Relaxed structures from a DFT study of a Ga dangling bond (backed by three N) near the interface of SiO2 on the polar faces of GaN

They can include metastable forms and reference structures, such as a clean host or a free molecule. Learned potentials proposed many of the starting structures, and made any amorphous part.

A reaction's end (Ga79H7N75O73SSi33, net moment 1 μB), relaxed in r2SCAN:
268
Lattice="11.4786 0 0 -0.4415 11.4701 0 0.483 -0.349 25.1699" pbc="T T T"
N 2.303 8.895 0.429
N 8.466 7.256 0.521
N 4.605 11.162 0.587
N 9.386 4.234 0.694
N 6.258 4.935 0.734
N 3.23 5.785 0.713
N 0.12 6.528 0.714
N 5.422 8.065 0.681
N 1.897 0.512 0.842
N 1.02 3.524 0.841
N 10.719 9.617 0.82
N 7.733 10.403 0.826
N 10.324 1.239 0.898
N 7.206 1.978 0.881
N 4.12 2.78 0.954
Ga 4.08 9.399 1.207
Ga 3.733 0.939 1.331
Ga 8.022 5.483 1.269
Ga 1.884 7.11 1.259
Ga 10.263 7.789 1.254
Ga 7.206 8.603 1.326
Ga 1.037 10.142 1.319
Ga 6.77 0.166 1.367
Ga 8.985 2.483 1.428
Ga 2.772 4.051 1.436
Ga 11.127 4.789 1.36
Ga 5.006 6.255 1.366
Ga 0.574 1.761 1.49
Ga 5.891 3.241 1.516
Ga 9.463 10.941 1.486
N 1.908 7.105 3.237
N 10.262 7.837 3.239
N 4.104 9.377 3.207
N 6.766 0.184 3.328
N 3.697 0.955 3.312
N 11.157 4.785 3.315
N 8.071 5.557 3.255
N 4.999 6.316 3.306
N 7.202 8.598 3.274
N 1.035 10.131 3.276
N 0.597 1.746 3.408
N 8.964 2.503 3.378
N 5.885 3.255 3.427
N 2.779 4.042 3.367
N 9.429 10.908 3.407
Ga 1.93 0.445 3.943
Ga 3.227 5.838 3.946
Ga 0.132 6.585 3.898
Ga 8.52 7.323 3.935
Ga 5.427 8.11 3.915
Ga 2.363 8.871 3.921
Ga 10.752 9.602 3.939
Ga 4.559 11.142 3.943
Ga 10.301 1.237 4.008
Ga 7.205 1.963 4
Ga 4.102 2.743 3.99
Ga 1.01 3.542 3.995
Ga 9.388 4.304 3.964
Ga 6.329 5.061 3.979
Ga 7.645 10.378 3.96
N 1.92 0.46 5.891
N 7.196 1.985 5.936
N 4.106 2.766 5.938
N 1.013 3.541 5.929
N 9.392 4.317 5.915
N 6.325 5.073 5.926
N 3.243 5.842 5.893
N 0.143 6.593 5.865
N 8.524 7.345 5.898
N 5.446 8.113 5.886
N 2.371 8.881 5.881
N 10.761 9.626 5.889
N 7.647 10.39 5.912
N 4.566 11.156 5.906
N 10.304 1.24 5.95
Ga 3.678 0.966 6.532
Ga 0.613 1.742 6.542
Ga 8.959 2.525 6.534
Ga 2.78 4.067 6.537
Ga 11.165 4.819 6.541
Ga 1.908 7.099 6.523
Ga 10.293 7.854 6.536
Ga 1.044 10.154 6.527
Ga 9.425 10.899 6.519
Ga 6.774 0.199 6.558
Ga 5.886 3.287 6.555
Ga 8.074 5.579 6.598
Ga 5.002 6.34 6.572
Ga 7.206 8.615 6.564
Ga 4.133 9.376 6.553
N 6.788 0.215 8.515
N 3.683 0.984 8.482
N 0.634 1.744 8.499
N 8.947 2.533 8.463
N 5.887 3.306 8.506
N 2.766 4.089 8.47
N 11.165 4.819 8.489
N 5.011 6.34 8.542
N 1.914 7.103 8.465
N 10.289 7.876 8.486
N 7.216 8.629 8.532
N 4.153 9.383 8.523
N 1.063 10.177 8.481
N 9.438 10.911 8.459
N 8.065 5.584 8.563
Ga 10.292 1.258 9.001
Ga 7.197 2.018 9.14
Ga 4.09 2.808 9.051
Ga 1.019 3.555 9.122
Ga 9.405 4.292 9.149
Ga 0.149 6.612 9.115
Ga 2.354 8.87 9.107
Ga 10.781 9.657 9.113
Ga 4.571 11.2 9.106
Ga 1.951 0.466 9.168
Ga 3.232 5.848 9.184
Ga 8.542 7.364 9.201
Ga 5.475 8.098 9.2
Ga 7.693 10.415 9.154
Ga 6.302 5.063 9.253
N 10.287 1.296 10.896
N 4.046 2.845 10.935
N 0.142 6.629 11.036
N 2.384 8.888 11.04
N 10.845 9.679 11.048
N 7.168 2.018 11.101
N 0.98 3.533 11.096
N 9.397 4.261 11.08
N 3.237 5.845 11.115
N 7.758 10.444 11.109
N 4.562 11.223 11.079
N 1.985 0.499 11.248
N 8.534 7.37 11.173
N 5.479 8.119 11.232
N 6.277 5.042 11.285
Ga 0.537 1.719 11.512
Ga 4.127 9.422 11.469
Ga 9.568 11.003 11.621
Ga 6.814 0.223 11.71
Ga 3.797 1.13 11.723
Ga 8.962 2.48 11.714
Ga 5.767 3.196 11.721
Ga 11.158 4.856 11.672
Ga 10.343 7.898 11.706
Ga 2.754 4.07 11.774
Ga 8.103 5.541 11.783
Ga 7.258 8.687 11.842
Ga 1.11 10.133 11.836
Ga 1.902 7.102 11.852
Ga 4.929 6.326 11.974
O 10.85 0.134 13.208
O 4.885 2.035 13.19
H 2.731 3.93 13.29
O 6.113 11.27 13.429
O 8.951 1.914 13.45
O 11.132 5.227 13.451
O 8.443 5.369 13.548
O 1.574 9.734 13.553
O 7.345 8.94 13.68
O 4.801 6.292 13.808
H 8.988 8.727 13.942
S 10.383 8.691 13.894
Si 9.798 0.807 14.273
Si 9.813 5.17 14.351
Si 6.974 10.356 14.421
H 10.394 7.552 14.687
Si 4.919 2.364 14.805
O 8.374 11.095 14.828
O 6.08 3.518 14.918
O 3.134 7.983 14.904
Si 2.373 9.414 14.899
O 3.505 10.574 14.974
Si 3.909 6.573 15.13
O 9.817 3.846 15.244
O 3.447 2.853 15.272
O 2.759 5.412 15.316
O 10.64 1.426 15.518
O 9.882 6.377 15.499
O 6.023 10.173 15.728
O 5.351 1.135 15.755
O 0.882 3.429 15.764
Si 2.422 3.94 15.914
Si 4.664 11.02 16.006
Si 10.843 2.936 16.078
O 7.472 5.598 16.086
O 1.443 9.457 16.214
Si 6.795 4.108 16.252
Si 8.647 6.641 16.53
O 4.782 6.651 16.546
O 8.331 8.245 16.596
O 7.816 3.027 16.873
O 10.466 9.793 16.904
O 5.602 4.306 17.333
O 2.656 3.996 17.49
Si 8.998 9.444 17.5
Si 0.488 9.524 17.492
O 4.139 10.727 17.502
O 10.325 3.029 17.633
O 8.014 10.716 17.713
Si 5.261 5.801 17.873
O 9.152 6.246 18.005
Si 8.778 2.958 18.183
O 0.531 8.12 18.324
O 0.948 10.744 18.475
O 6.608 6.26 18.72
Si 2.719 4.76 18.891
O 4.048 5.698 18.933
Si 7.94 0.077 19.034
O 8.539 1.569 18.951
O 9.329 8.963 19.014
Si 4.354 11.198 19.036
O 1.428 5.71 19.102
O 6.352 0.105 19.164
O 8.326 4.154 19.204
Si 8.119 5.769 19.163
O 3.953 1.09 19.291
Si 0.979 7.186 19.579
O 2.792 3.559 19.946
Si 1.143 -0.252 20.018
O 3.922 9.963 20.011
O 1.62 1.264 20.329
Si 3.075 2.017 20.3
O 2.264 7.877 20.276
Si 9.406 9.926 20.331
O 10.611 11.002 20.326
O 8.058 10.805 20.367
O 8.579 6.456 20.548
O 11.225 6.963 20.631
Si 2.793 9.256 20.942
O 1.532 10.266 21.019
Si 9.788 7.226 21.318
O 9.559 8.822 21.477
O 3.936 2.177 21.656
O 5.349 0.049 22.316
O 3.222 8.902 22.47
Si 4.84 1.491 22.79
O 9.696 6.713 22.875
O 5.751 8.985 23.384
O 6.062 2.261 23.535
O 4.918 4.481 23.509
O 11.095 4.583 23.538
O 1.085 7.692 23.527
O 9.781 2.248 23.616
O 8.371 4.423 23.618
O 2.335 5.099 23.551
O 1.138 1.23 23.721
O 6.999 6.594 23.658
O 7.804 -0.219 23.781
O 4.307 6.933 23.794
Si 2.27 8.73 23.789
O 8.358 8.666 23.806
Ga 5.618 10.725 23.761
O 9.932 10.687 23.801
Ga 0.756 5.929 23.925
O 1.659 10.244 23.856
O 3.72 1.064 23.952
Si 9.801 3.79 24.039
Ga 6.612 4.028 23.953
Si 8.55 7.083 23.956
Ga 10.874 0.926 24.095
Si 3.788 5.417 24.086
Si 5.757 7.592 24.08
Si 8.466 10.203 24.224
Si 2.326 0.319 24.254
H 7.664 1.6 25.024
H 1.512 3.129 24.987
H 11.148 9.383 24.972
H 4.675 2.463 25.108

A reaction's end (Ga79H7N75O73SSi33, net moment 1 μB), relaxed in r2SCAN:
268
Lattice="11.4786 0 0 -0.4415 11.4701 0 0.483 -0.349 25.1699" pbc="T T T"
N 2.291 8.88 0.441
N 8.45 7.222 0.509
N 4.584 11.135 0.599
N 9.373 4.204 0.7
N 6.239 4.902 0.747
N 3.213 5.758 0.713
N 0.11 6.505 0.712
N 5.4 8.034 0.687
N 1.882 0.488 0.844
N 1 3.492 0.847
N 10.699 9.585 0.826
N 7.712 10.373 0.84
N 10.305 1.209 0.906
N 7.188 1.946 0.896
N 4.099 2.743 0.961
Ga 4.064 9.371 1.22
Ga 8.005 5.452 1.269
Ga 1.87 7.087 1.264
Ga 10.243 7.756 1.254
Ga 7.189 8.568 1.325
Ga 1.016 10.117 1.322
Ga 6.749 0.133 1.381
Ga 3.71 0.904 1.35
Ga 8.968 2.452 1.436
Ga 2.753 4.018 1.433
Ga 11.114 4.763 1.36
Ga 4.988 6.224 1.372
Ga 0.554 1.727 1.499
Ga 5.869 3.205 1.523
Ga 9.444 10.909 1.494
N 1.888 7.063 3.248
N 10.242 7.79 3.243
N 4.081 9.333 3.22
N 6.742 0.134 3.341
N 3.669 0.905 3.33
N 11.138 4.739 3.318
N 8.049 5.51 3.257
N 4.976 6.271 3.312
N 7.18 8.55 3.277
N 1.012 10.087 3.282
N 0.574 1.693 3.419
N 8.943 2.452 3.388
N 5.858 3.205 3.436
N 2.757 3.993 3.366
N 9.408 10.86 3.416
Ga 3.205 5.785 3.948
Ga 0.111 6.538 3.905
Ga 8.498 7.275 3.936
Ga 5.404 8.064 3.922
Ga 2.338 8.83 3.931
Ga 10.732 9.554 3.947
Ga 1.903 0.392 3.966
Ga 10.28 1.183 4.024
Ga 7.181 1.913 4.007
Ga 4.073 2.694 4.001
Ga 0.991 3.489 3.997
Ga 9.366 4.254 3.962
Ga 6.305 5.011 3.98
Ga 7.626 10.329 3.97
Ga 4.535 11.094 3.959
N 1.888 0.386 5.919
N 7.167 1.919 5.942
N 0.991 3.467 5.928
N 9.364 4.25 5.913
N 6.295 5.008 5.927
N 3.219 5.769 5.895
N 0.121 6.529 5.878
N 8.499 7.282 5.899
N 5.418 8.055 5.895
N 2.342 8.833 5.894
N 10.74 9.562 5.901
N 7.628 10.328 5.925
N 4.538 11.095 5.923
N 10.28 1.167 5.97
N 4.068 2.698 5.952
Ga 8.932 2.455 6.535
Ga 11.142 4.737 6.53
Ga 1.9 7.044 6.51
Ga 10.264 7.795 6.538
Ga 9.407 10.823 6.546
Ga 6.748 0.132 6.568
Ga 3.644 0.897 6.558
Ga 0.588 1.676 6.567
Ga 5.851 3.219 6.552
Ga 2.743 4 6.558
Ga 8.046 5.514 6.588
Ga 4.974 6.277 6.572
Ga 7.181 8.551 6.569
Ga 4.105 9.316 6.572
Ga 1.008 10.086 6.577
N 1.925 7.044 8.443
N 6.759 0.133 8.525
N 3.637 0.896 8.51
N 0.603 1.662 8.525
N 8.916 2.446 8.462
N 5.839 3.22 8.498
N 2.714 4.008 8.501
N 11.14 4.713 8.473
N 4.978 6.27 8.537
N 10.259 7.794 8.495
N 7.194 8.552 8.535
N 4.122 9.312 8.546
N 9.429 10.806 8.496
N 8.027 5.504 8.552
N 1.01 10.088 8.555
Ga 10.264 1.168 9.018
Ga 0.155 6.518 9.006
Ga 7.16 1.941 9.132
Ga 4.046 2.722 9.063
Ga 9.37 4.213 9.119
Ga 2.331 8.796 9.15
Ga 4.541 11.127 9.13
Ga 1.903 0.39 9.237
Ga 0.971 3.453 9.186
Ga 6.256 4.977 9.228
Ga 3.206 5.768 9.191
Ga 8.508 7.277 9.198
Ga 5.455 8.025 9.203
Ga 10.742 9.54 9.211
Ga 7.669 10.336 9.169
N 10.23 1.176 10.896
N 3.986 2.747 10.946
N 0.217 6.512 10.879
N 7.123 1.946 11.082
N 9.357 4.191 11.052
N 3.222 5.751 11.13
N 2.373 8.808 11.105
N 7.738 10.357 11.117
N 4.537 11.145 11.111
N 0.896 3.418 11.207
N 6.207 4.943 11.233
N 8.506 7.253 11.18
N 5.485 8.046 11.219
N 1.926 0.395 11.302
N 10.786 9.481 11.254
Ga 4.134 9.337 11.492
Ga 11.101 4.826 11.6
Ga 6.799 0.15 11.709
Ga 3.747 1.037 11.748
Ga 0.43 1.563 11.713
Ga 8.918 2.409 11.668
Ga 5.716 3.108 11.72
Ga 8.008 5.426 11.741
Ga 10.344 7.592 11.678
Ga 9.533 10.901 11.682
Ga 2.712 3.974 11.799
Ga 1.887 7.004 11.821
Ga 7.269 8.606 11.884
Ga 1.087 10.024 11.945
Ga 4.925 6.264 11.951
O 10.615 6.008 13.063
O 10.962 0.322 13.19
O 4.878 2.002 13.202
H 2.73 3.828 13.316
O 8.924 1.966 13.428
O 6.205 11.269 13.446
O 8.159 5.159 13.518
O 7.417 8.907 13.679
O 1.429 9.72 13.699
O 4.902 6.403 13.775
Si 9.55 5.523 14.214
Si 9.817 0.914 14.255
Si 7.084 10.323 14.404
O 8.506 11.094 14.743
Si 4.96 2.354 14.812
O 3.131 7.997 14.833
O 6.029 3.592 14.88
H 0.616 6.633 14.925
O 3.578 10.558 14.944
O 10.135 4.245 14.981
Si 2.387 9.438 14.955
Si 3.977 6.629 15.08
O 9.432 6.85 15.137
O 2.963 5.341 15.182
O 3.51 2.783 15.377
O 10.556 1.669 15.475
O 1.009 3.403 15.624
O 5.468 1.132 15.726
O 6.12 10.184 15.715
Si 10.911 3.192 15.928
Si 2.513 3.95 15.897
O 7.27 5.838 15.994
Si 4.752 11.019 15.974
Si 6.742 4.289 16.158
S 0.759 6.524 16.254
Si 8.409 6.956 16.37
O 1.597 9.583 16.352
O 4.76 6.77 16.531
H 11.092 7.149 16.503
O 8.164 8.544 16.632
O 7.912 3.317 16.692
O 10.532 9.82 16.872
O 5.6 4.416 17.309
O 10.373 3.341 17.468
O 2.602 4.157 17.475
Si 0.539 9.647 17.547
Si 9.03 9.642 17.478
O 4.236 10.771 17.488
O 8.147 10.988 17.661
Si 5.262 5.919 17.847
O 9.078 6.465 17.767
Si 8.837 3.21 18.03
O 0.578 8.327 18.508
O 0.915 10.927 18.486
O 6.604 6.422 18.663
O 8.572 1.83 18.811
Si 2.736 4.877 18.898
O 4.062 5.817 18.915
Si 4.886 -0.188 19.013
Si 8.023 0.322 18.971
Si 8.151 5.98 19.017
O 9.342 9.175 19.003
O 6.43 0.27 19.112
O 8.387 4.376 19.073
O 1.465 5.83 19.223
O 3.99 1.143 19.274
Si 1.05 7.325 19.694
O 2.894 3.646 19.914
O 4.05 10.046 20.016
Si 1.202 -0.124 20.052
O 1.664 1.399 20.345
Si 3.14 2.101 20.284
Si 9.431 10.099 20.343
O 8.154 11.085 20.321
O 8.649 6.642 20.395
O 2.37 7.977 20.357
O 10.699 11.093 20.452
O 11.277 7.129 20.725
Si 2.909 9.377 20.97
O 1.669 10.414 21.003
Si 9.786 7.368 21.296
O 9.49 8.954 21.469
O 3.995 2.225 21.648
O 5.361 0.056 22.321
O 3.273 9.013 22.519
Si 4.839 1.492 22.797
O 9.639 6.748 22.81
O 5.753 8.97 23.401
O 4.918 4.486 23.503
O 11.059 4.607 23.541
O 1.138 7.663 23.498
O 9.773 2.244 23.614
O 6.046 2.25 23.58
O 8.36 4.43 23.633
O 2.324 5.053 23.554
O 1.112 1.218 23.733
O 6.967 6.573 23.655
O 7.785 -0.235 23.8
O 4.27 6.928 23.794
O 8.332 8.646 23.825
Si 2.283 8.734 23.794
Ga 5.596 10.709 23.771
O 9.909 10.668 23.82
O 3.69 1.042 23.925
Ga 0.763 5.916 23.92
Si 8.522 7.058 23.937
O 1.599 10.22 23.877
Si 9.788 3.783 24.045
Ga 6.6 4.019 23.967
Ga 10.848 0.909 24.101
Si 3.772 5.399 24.085
Si 5.731 7.572 24.085
Si 8.443 10.181 24.238
Si 2.3 0.299 24.253
H 7.641 1.566 25.039
H 1.491 3.087 24.993
H 11.129 9.36 24.98
H 4.665 2.417 25.115

A reaction's end (Ga79H7N75O73SSi33, net moment 1 μB), relaxed in r2SCAN:
268
Lattice="11.4786 0 0 -0.4415 11.4701 0 0.483 -0.349 25.1699" pbc="T T T"
N 2.278 8.852 0.423
N 8.437 7.205 0.503
N 4.568 11.111 0.587
N 9.354 4.184 0.686
N 6.225 4.882 0.732
N 3.197 5.735 0.698
N 0.093 6.481 0.698
N 5.389 8.01 0.669
N 1.858 0.46 0.833
N 0.982 3.469 0.835
N 10.683 9.562 0.811
N 7.695 10.353 0.825
N 10.288 1.189 0.893
N 7.169 1.925 0.882
N 4.079 2.724 0.953
Ga 10.229 7.734 1.245
Ga 4.048 9.345 1.205
Ga 3.69 0.882 1.334
Ga 11.095 4.741 1.35
Ga 7.988 5.433 1.258
Ga 1.854 7.062 1.252
Ga 7.172 8.548 1.314
Ga 1 10.089 1.309
Ga 6.732 0.112 1.37
Ga 8.948 2.431 1.423
Ga 2.733 3.999 1.425
Ga 4.97 6.202 1.358
Ga 0.537 1.704 1.49
Ga 5.85 3.185 1.511
Ga 9.428 10.888 1.479
N 8.023 5.491 3.245
N 1.863 7.041 3.234
N 10.218 7.77 3.232
N 4.056 9.312 3.202
N 6.716 0.115 3.326
N 3.644 0.886 3.313
N 11.112 4.72 3.307
N 4.949 6.251 3.297
N 7.155 8.532 3.263
N 0.987 10.065 3.268
N 0.55 1.674 3.408
N 8.916 2.432 3.373
N 5.83 3.187 3.423
N 2.731 3.975 3.357
N 9.384 10.839 3.401
Ga 9.339 4.235 3.948
Ga 3.18 5.766 3.939
Ga 0.086 6.518 3.896
Ga 8.471 7.257 3.922
Ga 5.377 8.044 3.907
Ga 2.313 8.809 3.917
Ga 10.708 9.534 3.934
Ga 4.508 11.074 3.944
Ga 1.879 0.371 3.954
Ga 10.253 1.164 4.008
Ga 7.152 1.894 3.993
Ga 4.046 2.673 3.99
Ga 0.965 3.47 3.987
Ga 6.276 4.992 3.968
Ga 7.599 10.311 3.956
N 1.858 0.368 5.906
N 7.128 1.904 5.927
N 4.033 2.681 5.941
N 0.959 3.451 5.92
N 9.329 4.232 5.899
N 6.255 4.992 5.913
N 3.185 5.753 5.887
N 0.087 6.511 5.872
N 8.464 7.268 5.884
N 5.381 8.037 5.874
N 2.309 8.813 5.877
N 10.709 9.543 5.887
N 7.594 10.314 5.907
N 4.503 11.079 5.903
N 10.247 1.15 5.952
Ga 0.555 1.657 6.55
Ga 8.894 2.434 6.513
Ga 5.813 3.204 6.544
Ga 11.105 4.718 6.516
Ga 1.868 7.029 6.504
Ga 10.226 7.779 6.525
Ga 9.373 10.805 6.527
Ga 6.709 0.116 6.556
Ga 3.615 0.878 6.552
Ga 2.712 3.984 6.551
Ga 8.006 5.498 6.566
Ga 4.939 6.266 6.568
Ga 7.138 8.538 6.551
Ga 4.072 9.3 6.559
Ga 0.979 10.066 6.56
N 8.872 2.426 8.437
N 1.885 7.031 8.441
N 6.715 0.118 8.506
N 3.604 0.88 8.504
N 0.561 1.647 8.507
N 5.793 3.21 8.492
N 2.676 3.995 8.501
N 11.091 4.694 8.465
N 7.975 5.492 8.525
N 4.933 6.264 8.532
N 10.212 7.779 8.489
N 7.138 8.545 8.507
N 4.081 9.299 8.514
N 0.979 10.072 8.536
N 9.393 10.789 8.476
Ga 10.22 1.151 8.994
Ga 0.11 6.5 8.974
Ga 7.113 1.925 9.115
Ga 4.006 2.703 9.066
Ga 9.305 4.194 9.085
Ga 7.623 10.323 9.141
Ga 4.501 11.086 9.149
Ga 1.866 0.374 9.208
Ga 0.931 3.433 9.166
Ga 6.207 4.971 9.221
Ga 3.175 5.756 9.177
Ga 8.435 7.269 9.163
Ga 5.395 8.035 9.233
Ga 2.319 8.797 9.153
Ga 10.713 9.533 9.184
N 10.185 1.156 10.872
N 0.152 6.483 10.864
N 3.93 2.748 10.961
N 9.267 4.169 11.013
N 7.08 1.943 11.062
N 3.169 5.757 11.148
N 8.428 7.247 11.145
N 2.331 8.787 11.088
N 7.693 10.351 11.084
N 4.499 11.125 11.098
N 0.847 3.4 11.193
N 6.149 4.936 11.226
N 5.447 8.036 11.196
N 1.887 0.382 11.27
N 10.757 9.469 11.251
Ga 11.008 4.772 11.536
Ga 8.869 2.383 11.641
Ga 1.831 7.024 11.621
Ga 10.247 7.592 11.565
Ga 6.739 0.139 11.667
Ga 3.717 1.004 11.687
Ga 0.386 1.537 11.69
Ga 5.68 3.105 11.727
Ga 7.949 5.42 11.737
Ga 9.484 10.882 11.651
Ga 2.658 3.968 11.801
Ga 4.909 6.295 11.946
Ga 7.196 8.617 11.867
Ga 4.097 9.327 11.888
Ga 1.089 10.024 11.925
O 10.409 5.904 12.953
O 10.989 0.315 13.151
O 4.896 2.11 13.23
H 2.607 3.973 13.333
O 6.757 -0.007 13.441
O 9.036 2.058 13.422
O 8.014 5.244 13.547
O 7.439 9.028 13.646
O 1.572 9.704 13.682
O 4.87 6.419 13.786
H 0.029 7.601 13.843
S 1.241 7.05 13.996
H 0.774 5.795 14.091
Si 9.895 0.967 14.233
Si 9.441 5.511 14.206
Si 7.124 10.447 14.379
Si 4.986 2.476 14.825
O 8.562 11.182 14.771
O 6.078 3.686 14.929
O 10.069 4.256 14.986
Si 2.528 9.562 14.982
O 3.551 10.817 15.016
O 3.478 8.237 15.069
Si 4.143 6.76 15.183
O 9.589 6.822 15.175
O 3.524 2.964 15.339
O 10.735 1.729 15.399
O 2.993 5.583 15.4
O 1.004 3.733 15.631
O 6.145 10.315 15.683
O 5.486 1.286 15.791
Si 10.948 3.26 15.903
Si 2.561 4.109 15.944
Si 4.8 11.165 16.002
O 7.475 5.78 16.084
Si 6.838 4.271 16.228
O 1.599 9.549 16.3
Si 8.589 6.936 16.439
O 5.009 6.798 16.579
O 7.956 3.225 16.736
O 8.247 8.509 16.666
O 10.559 9.856 16.854
O 5.715 4.421 17.393
O 10.434 3.34 17.452
O 2.657 4.138 17.532
Si 0.559 9.594 17.509
Si 9.08 9.641 17.499
O 4.328 10.836 17.513
O 8.164 10.961 17.697
Si 5.396 5.931 17.913
O 9.237 6.474 17.851
Si 8.915 3.175 18.054
O 0.584 8.175 18.316
O 0.972 10.808 18.517
O 6.728 6.423 18.733
O 8.699 1.801 18.857
Si 2.824 4.896 18.933
O 4.14 5.853 18.92
Si 4.958 -0.151 19.047
Si 8.087 0.314 19.015
O 9.442 9.187 19.019
O 8.479 4.356 19.082
Si 8.271 5.965 19.063
O 6.497 0.319 19.175
O 1.54 5.831 19.226
O 4.056 1.177 19.296
Si 1.069 7.327 19.616
Si 1.254 -0.111 20.043
O 2.992 3.684 19.964
O 4.112 10.067 20.023
O 1.681 1.44 20.235
O 2.342 8.093 20.241
Si 3.17 2.119 20.285
Si 9.504 10.096 20.369
O 8.211 11.059 20.357
O 8.726 6.61 20.458
O 10.761 11.104 20.473
O 11.329 7.15 20.69
Si 2.94 9.419 20.954
O 1.764 10.526 21.044
Si 9.861 7.367 21.327
O 9.565 8.951 21.492
O 3.958 2.195 21.687
O 5.346 0.032 22.323
O 3.265 8.963 22.487
Si 4.827 1.463 22.813
O 9.703 6.755 22.846
O 5.744 8.945 23.383
O 4.911 4.462 23.488
O 11.059 4.566 23.528
O 2.316 5.033 23.537
O 1.132 7.632 23.477
O 6.038 2.226 23.584
O 9.756 2.219 23.602
O 8.354 4.411 23.61
O 6.977 6.556 23.636
O 1.104 1.186 23.71
O 7.773 -0.255 23.784
O 4.271 6.9 23.777
O 8.324 8.63 23.803
Si 2.279 8.701 23.771
Ga 5.587 10.681 23.77
O 9.898 10.65 23.809
O 3.686 1.006 23.942
Ga 0.75 5.887 23.909
Si 8.531 7.046 23.932
O 1.601 10.189 23.858
Si 9.777 3.758 24.031
Ga 6.594 3.999 23.957
Ga 10.839 0.89 24.091
Si 3.764 5.374 24.07
Si 5.731 7.547 24.068
Si 2.287 0.267 24.243
Si 8.431 10.163 24.225
H 7.619 1.545 25.026
H 1.474 3.066 24.981
H 11.113 9.334 24.964
H 4.643 2.405 25.108
